crystal; system; method; change in the cation's energy on relaxing from the neutral's geometry [eV]
gaseous MoOBr; name: bromooxomolybdenum; ωB97M-V//ωB97X-D3(BJ); -0.19